In migration by the interstitial mechanism in HfO2 in Pca21 (path: the lowest for long-range travel along one line, charge +3) was studied in PBEsol (remark: depends on the cell's size; not checked against measurements), where its Em equals 2.25 eV, its migration volume ΔVm = ∂Em/∂P equals 2.1 Å3, its strain derivative of the migration barrier for biaxial strain in the (001) plane (tensile positive) equals -47 meV/% and its strain derivative of the migration barrier for uniaxial stress along [100] (tensile strain positive) equals -59 meV/%.

Within PBEsol + Landauer transport, the hcp Ti(0001) / bcc Mo(110) junction (listed from the bottom up, matched at 14:15 surface cells, strained by up to 0.7%, close-packed rows parallel) (remark: the same calculation in r2SCAN missed its lab check; an idealized interface; may not be converged; its magnetic state is unsure) is found to have a spin-up resistance-area product of 4.64 fΩ m² and a spin-down specific resistance of 4.65 fΩ m².

Within HSEsol, substitutional Zn on the Ga site (Zn_Ga) in beta-Ga2O3 in #12 (ground-state configuration in each charge state) (remark: the supercell may bias an open shell's anisotropy; not checked against measurements) is found to have a strain derivative of the formation energy in charge state 0 under tensile biaxial strain in the (001) plane of -51 meV/% and a strain coefficient of the formation energy for uniaxial stress along [100], tension positive, charge state q = 0 of -7 meV/%.

gaseous RuHCl3 (name: trichlorohydridoruthenium) was studied in ωB97M-V without VV10//ωB97X-D3(BJ) (remark: a ground state's spin is unsure), where its dipole moment μ equals 0.06 D.

Within binary-encounter-Bethe (BEB) theory on Hartree-Fock orbitals with an ωB97M-V threshold, gaseous Zr(SH)2 (name: bis(sulfanyl)zirconium) (remark: not checked against measurements; Hartree-Fock's electronic state may differ from DFT's; a ground state's spin is unsure) is found to have a total electron impact ionisation cross-section at 50 eV of 13.3 Å², a total electron impact ionisation cross-section at 70 eV of 13.3 Å², a total electron impact ionisation cross-section at 100 eV of 12.4 Å², a total electron impact ionisation cross-section at 200 eV of 9.24 Å², a total electron impact ionisation cross-section at 500 eV of 5.19 Å² and a total electron impact ionisation cross-section at 1000 eV of 3.09 Å².

vacant O site near the boundary between non-crystalline SiO2 and non-crystalline InGaZnO4 (2-coordinated site (all Si) in amorphous SiO2, 1.5 Å away from interface 2) was studied in HSE06 (remark: one site in one model; one charge is only metastable; includes a wider rearrangement of the stack; the carrier is trapped on other atoms nearby; a lower state of another sort isn't counted; not converged with the cell's size; this method missed its lab check; includes rebonding), where its unrelaxed trap level (0 → +1, initial-state geometry) above the valence band top of amorphous InGaZnO4 equals 0.78 eV, its E_relax after vertical transition (0 → +1) equals 2.12 eV and its mass-weighted distortion ΔQ (+1/0) equals 22.2 amu^½ Å.

Within r2SCAN+rVV10, the band of the bend of CH bonded to two C and Hf (the 5th highest in wavenumber of 5 such; 3 modes per cell) at the reacting site before the step O-Hf(C5H5)(NMe2)2* → O-HfH(C5H5)(NMe2)* + MeN=CH2 (earlier: HfCp(NMe2)3 binds at O-H and loses NMe2 as HNMe2) on α-cristobalite SiO2(101) with 4.9 single silanols per nm² (1.6 nm² cell) (remark: such values missed their lab check in r2SCAN+rVV10) is found to have a harmonic wavenumber of the lowest mode in the band of 807 cm-1 and a harmonic wave number of the uppermost mode in the band of 827 cm-1.

Within r2SCAN, Nb at the Σ17 (530)[001] symmetric tilt grain boundary in bcc Mo (substituting for Mo 2.6 Å from the boundary plane, one solute atom per 0.87 nm²) (remark: this method missed its lab check) is found to have an E_seg relative to a substitutional site in bulk Mo (negative if bound) of 0.13 eV.

Within HSE06 on r2SCAN geometries, a Zn atom (bonded to 4 O; 2.87 Å from the defect) at an O vacancy holding two H (charge 0; as two H on metals; the missing O was bonded to 2 In and 1 Zn; nearest metals Zn at 1.9 Å, In at 2.0 Å, In at 2.1 Å, In at 3.1 Å and In at 3.4 Å) in amorphous InZnO_x (In/Zn = 1/1) (remark: such values missed their lab check; a learned potential made the glass; includes a lasting rearrangement of the glass) is found to have a C_Q(⁶⁷Zn) of -20.3 MHz.

The Ru-N pair (Ru on Cu's site and interstitial N) in Cu in Fm-3m (108-site supercell) was studied in PBEsol on rescaled r2SCAN geometries (remark: not checked against measurements; only an order of magnitude, with no vibrational entropy), where its log10 of the equilibrium association constant K = [XY]/([X][Y]) in dilute solution at 100 °C (pair and free-solute concentrations per host atom) equals 9.4 and its log10 of the equilibrium association constant K = [XY]/([X][Y]) in dilute solution at 400 °C (pair and free-solute concentrations per host atom) equals 5.6.

Within RPBE//rev-vdW-DF2, the breakup of an adsorbed B2 molecule into 2 surface-bound boron atoms on the Si-terminated (112) face of WSi2 in its tetragonal structure (remark: not checked against measurements; an adsorbed atom has sunk below the surface) is found to have an energy change of the surface reaction, each species adsorbed on its own of 0.39 eV.

Within RPBE//r2SCAN+rVV10, initially bare amorphous InGaZnO4, after adsorbing 6.9 H per nm² (1.16 nm² cell) (remark: a rebuilt layer, which a real surface needn't reach; one patch of a glass that a learned potential made) is found to have a change in vacuum level on surface modification, aligned to the potential in the slab interior of -0.47 eV.

Within LDA on r2SCAN+rVV10 geometries, a free-standing Hf0.5Zr0.5O2 slab (parent phase: polar orthorhombic Pca21, orientation: (111), cation layers: 8) (c-axis polarization, alternating hafnium and zirconium planes, H2O uptake of 4 per 45 Å² per side) (remark: not checked against measurements; some molecules are loosely bound and turn easily; sensitive to the arrangement of H) is found to have an E_vac(P+ face) − E_vac(P− face) of -4.06 eV.

Within r2SCAN+rVV10, the etch step (*Si)GeH3 → *SiH + GeH2(g) (GeH2 leaving; once the site has reacted with 2 H2) on (2×1) Si0.5Ge0.5(100) with one hydrogen atom chemisorbed on each atom of the surface dimers (site: Ge, initial bonds (Å): H 1.53, H 1.53, H 1.54, Si 2.39, bonds broken: 1.53 and 2.39 Å, cell area: 1.22 nm²) (remark: may include the relief of strain in an etched pit; one random arrangement of the alloy) is found to have a change in outward dipole moment per cell after the reaction step and removal of any gaseous product, relative to the surface before the step of 0.02 e Å.

Within rev-vdW-DF2//r2SCAN+rVV10, the etch step (*Ge)2SiCl2 → the surface without it + SiCl2(g) (SiCl2 leaving; once the site has reacted with 1 Cl2; Ge in place of two of the site's Si neighbours) on Si(100)-(2×1), with one Cl on each dimer atom (1.18 nm² cell) (remark: r2SCAN+rVV10 missed its lab check on barriers; a lower path may exist; includes the strain of a crowded layer) is found to have an energy barrier of 0.72 eV, an activation energy of the reverse reaction, measured from the adsorbed products of 0.25 eV and an overall barrier height with desorption, max(Ej − Ei) for state j after state i of 0.75 eV.

A primary knock-on aluminum atom in Al2O3 (corundum-type, 6-fold O coordination, 190-atom cell, T = 0 K, single 81 eV recoil event along [1 -0.12 -0.88 -0.05], 38° from the vector to a bonded neighbor, aimed to pass 0.8 Å from the Al atom 2.7 Å ahead) was studied in r2SCAN molecular dynamics, where its ΔE_pot at 36.03 fs (relative to the pristine crystal) equals 48.14 eV, its ΔE_pot at 53.93 fs (relative to the pristine crystal) equals 54.73 eV, its ΔE_pot at 81.34 fs (relative to the pristine crystal) equals 49.17 eV, its ΔE_pot at 121.72 fs (relative to the pristine crystal) equals 44.98 eV, its ΔE_pot at 180.77 fs (relative to the pristine crystal) equals 39.79 eV and its ΔE_pot at 271.66 fs (relative to the pristine crystal) equals 30.49 eV.

Within LC-ωPBE-D3(BJ)/SMD//B3LYP-D4, the aqueous cleavage of the Si-O bond of Si(OH)3-OAs(OH)2 (a cluster model of arsenic-doped oxide) by water (helped by H3PO4) (3 additional explicit H₂O, etchant at 1 mol L⁻¹, associative reaction path) (remark: this method missed its lab check; in ωB97M-V/SMD it lies below a neighboring minimum, so is no barrier from that side) is found to have a Gibbs free energy change at 25 °C from the separated reactants to transition state 1 (Si-O bond-forming step) of 55.7 kJ/mol.

Within rev-vdW-DF2//r2SCAN+rVV10, an inhibitor layer of butylphosphonic acid (bound by BuPO3H2 → PC4H10O3* + ½ H2) on pristine Co(0001) (1.47 nm² periodic slab model) (remark: r2SCAN+rVV10 missed its lab check on layers' densities and losses) is found to have a ΔE per molecule added, θ = 4.1 → 4.8 nm⁻² of -1.73 eV, a ΔE per molecule added, θ = 4.8 → 5.4 nm⁻² of -1.48 eV and a ΔE per molecule added, θ = 5.4 → 6.1 nm⁻² of 2.34 eV.

Within ωB97M-V//ωB97X-D3(BJ), the gas-phase dissociation SiEt(OMe) → SiEt + OCH3 (remark: not checked against measurements) is found to have a bond dissociation energy (BDE) at 0 K of 4.71 eV.

Within r2SCAN-D4//ωB97X-D3(BJ), the gas-phase dissociation ZnEtPh → ZnEt + Ph (remark: not checked against measurements) is found to have a bond dissociation energy (BDE) at 0 K of 3.22 eV.

Within scalar-relativistic MP2, an isolated neutral Br–Sr atom pair (lowest-energy electronic solution found, head-on encounter, energy as ECM) (remark: not checked against measurements) is found to have a r_min(E = 1 eV) of 2.020 Å, a r_min(E = 3 eV) of 1.934 Å, a r_min(E = 10 eV) of 1.746 Å, a r_min(E = 30 eV) of 1.489 Å, a r_min(E = 100 eV) of 1.156 Å and a r_min(E = 300 eV) of 0.875 Å.

Within scalar-relativistic r2SCAN, an isolated pair of neutral B and Hg atoms (lowest electronic state found, spin-unrestricted) is found to have a spin-squared expectation value ⟨S²⟩ at 0.5 Å of 0.76, a spin-squared expectation value ⟨S²⟩ at 0.6 Å of 3.75, a spin-squared expectation value ⟨S²⟩ at 0.7 Å of 0.76, a spin-squared expectation value ⟨S²⟩ at 0.8 Å of 0.75, a spin-squared expectation value ⟨S²⟩ at 0.9 Å of 0.75 and a spin-squared expectation value ⟨S²⟩ at 1 Å of 0.75.

Within HSE06 on r2SCAN geometries, the (111) coherent twin boundary in Ge in #227 (3% compressive strain normal to the plane, including the work done against the constant normal stress) (remark: not checked against measurements) is found to have a planar fault energy of 40.4 mJ/m².

N on O's site next to a vacancy of La in hexagonal La2O3 in P-3m1 (charge +1, spin 1/2, on the O site with 4 La at a mean 2.39 Å, about C1 symmetry, nucleus: La with 6 O at 2.34 to 2.56 Å and 1 N at 3.26 Å, 3.26 Å from the atom with the most spin) was studied in PBEsol on HSE06 geometries, where its integrated spin magnetization in the atom's Voronoi volume equals 0.006 electrons.

Within PBE0-D3(BJ)//ωB97X-D3(BJ), the gas-phase dissociative ionization e⁻ + SiCl(OMe)2 → SiCl(OMe)⁺ + OCH3 + 2 e⁻ (remark: not checked against measurements) is found to have a thermochemical onset at 0 K of 11.80 eV.

Within r2SCAN+rVV10, wurtzite AlN with Zn on 18.8% of the cation sites and compensating vacancies on 6.25% of the N sites (stress-free, one quasi-random Al39Zn9N45 cell) is found to have a cell volume per cation of 21.62 Å3, a c/a ratio of 1.597 and an average internal parameter u of 0.3876.

The I1 stacking fault on (0001) in GaN in #186 (normal strain of −3% across the plane (negative = compressive), σ⊥ held at the resulting value and its work included, one per 48 Å in a periodic cell) was studied in r2SCAN (remark: not checked against measurements), where its theoretical bandgap narrowing equals 0.027 eV, its valence band maximum relative to that of the perfect crystal equals 0.006 eV and its CBM shift relative to the perfect crystal equals -0.022 eV.

Within r2SCAN+rVV10, an W adatom on W(110) (remark: this method missed its lab check on metal adatoms) is found to have an E_ads (vs. isolated atom, negative = bound) of -6.984 eV.

an isolated neutral Co–Sb atom pair (lab energies for Co on stationary Sb, classical scattering off the repulsive wall of the lowest electronic state found) was studied in scalar-relativistic r2SCAN (remark: not checked against measurements), where its nuclear stopping cross section at 148 eV equals 285 eV Å², its nuclear stopping cross section at 445 eV equals 544 eV Å², its nuclear stopping cross section at 1484 eV equals 973 eV Å² and its nuclear stopping cross section at 4452 eV equals 1560 eV Å².

the gas-phase reaction GeCl3(NiPr2) → GeCl3 + NiPr2 was studied in PBE0-D3(BJ), where its Ge-N bond length to the leaving ligand in the reactant equals 1.789 Å, its cumulative Wiberg-Mayer bond order of the leaving ligand to the remaining fragment equals 0.92, its relaxed bond force constant k_relaxed for the bond that dissociates equals 373 N/m, its Σq_Bader over the atoms of the leaving ligand, reactant state equals -0.42 e and its unrelaxed electronic dissociation energy equals 315 kJ/mol.

The [010]-oriented step edge on the (100) face of Rh in #225 (vicinal (301), 5.7 Å terraces, step height 1 ML, no reconstruction, Rh site with CN = 6 for r_cut = 3.20 Å) was studied in PBEsol, where its z − z_bulk (z along the outward normal of the vicinal surface) equals -0.16 Å, its average change from bulk in the lengths of bonds to neighboring atoms equals -2.7 % and its centroid of the occupied d-projected DOS with respect to EF equals -2.18 eV.

Within r2SCAN+rVV10, the band of the Mo-Cl stretch of Cl bonded to Mo (mixed with the skeletal bend at Mo bonded to C, Cl and two O; one mode per cell) at the reacting site after the step C-H* + MoO2Cl2 → C-MoO2Cl* + HCl on H-terminated diamond(111) (one H per surface C atom) (slab model with a cell area of 0.9 nm²) (remark: the product may have lower forms) is found to have a mean bond distance of the stretching bonds of 2.286 Å, an axial component of the bond's Cartesian interatomic force constant of 14.2 eV/Å² and a portion of the band attributable to the stated motion of 70 %.